Simulation summary

Compound & Symmetry & System & Functional & Remark & Result \\
\hline
TiTaCN & #160 & neutral N-site vacancy (VN), supercell of 28 atoms & r²SCAN & - & DOS near E$_F$ (about ±0.4 eV) 0.353 states/eV per atom \\
NbW$_2$MoS$_8$ & #156 & In incorporated on the W sublattice (InW) (site 1 of 2), 1-in-6 replacement & LDA & - & DOS near E$_F$ (about ±0.4 eV) 0.291 states/eV per atom \\
Ti$_4$AlGeC$_2$ & #187 & with -1.2% equibiaxial strain parallel to (0001) in the ordered crystal's frame & LAK & - & DOS near E$_F$ (about ±0.4 eV) 0.368 states/eV per atom \\
TiSnS$_4$ & #10 & Bi incorporated on the Ti sublattice (BiTi), 1-in-4 replacement & optB88-vdW & - & DOS near E$_F$ (about ±0.4 eV) 0.245 states/eV per atom \\
L12 AgAu3 & Pm-3m & Li substituting for Ag, 1 in 8 & LDA & - & DOS near E$_F$ (about ±0.4 eV) 0.280 states/eV per atom \\
Ti$_3$InO$_6$ & #146 & - & RPBE & - & DOS near E$_F$ (about ±0.4 eV) 0.533 states/eV per atom; spin polarization near the Fermi level 77.95 %; maximum local spin moment 0.947 Bohr magnetons \\
Tc & #225 & - & r²SCAN & - & DOS near E$_F$ (about ±0.4 eV) 1.028 states/eV per atom \\
Nb$_4$InC$_3$ & #194 & - & GGA-PBE & - & DOS near E$_F$ (about ±0.4 eV) 0.267 states/eV per atom \\
Zr$_6$AlSn & #200 & Zn incorporated on the Al sublattice (ZnAl), 1-in-4 replacement & LDA & - & DOS near E$_F$ (about ±0.4 eV) 1.194 states/eV per atom \\
PbGe$_3$ & #186 & - & GGA-PBEsol & doubtful & DOS near E$_F$ (about ±0.4 eV) 0.182 states/eV per atom \\
Zr$_3$Ta$_4$C$_7$ & #12 & P incorporated on the C sublattice (PC) (next to 6 Ta), 4.76% P-doped & rev-vdW-DF2 & - & DOS near E$_F$ (about ±0.4 eV) 0.291 states/eV per atom \\
ordered Hf$_{0.25}$Zr$_{0.75}$N & #44 & neutral Hf-site vacancy (VHf), supercell of 32 atoms & r²SCAN & - & DOS near E$_F$ (about ±0.4 eV) 0.263 states/eV per atom \\